Simulation summary

crystal & case & method & result \\
\hline
gaseous SiF2ClBr⁻ & doublet, anion of: bromochlorodifluorosilane & ωB97X-D3(BJ) & net Hirshfeld spin population at the Cl site 0.18; net Hirshfeld spin population at the Br site 0.24 \\
gaseous MoOCl(OEt) & name: chloro(ethoxo)oxomolybdenum & ωB97X-D3(BJ) & net Hirshfeld spin population at the Cl site 0.11; Hirshfeld spin population on the ethoxy ligand 0.10 \\